Vacancy-mediated migration of Ag in V2AlC in P63/mmc, No. 194 (on Al's site, paired with a vacancy of Al) was studied in r²SCAN, where its μ(Ag) at the transition state equals 0 μB, its relaxation volume at the saddle point equals 4.8 Å3, its shortest Ag-Al interatomic distance at the saddle point equals 2.68 angstrom and its shortest Ag-V interatomic distance at the saddle point equals 2.78 angstrom.
Vacancy-mediated migration of Ag in Ti2AlN in P63/mmc, No. 194 (on Al's site, paired with a vacancy of Al) was studied in r²SCAN, where its μ(Ag) at the transition state equals 0 μB, its relaxation volume at the saddle point equals 5.1 Å3, its shortest Ag-Ti interatomic distance at the saddle point equals 2.84 angstrom and its shortest Ag-Al interatomic distance at the saddle point equals 2.90 angstrom.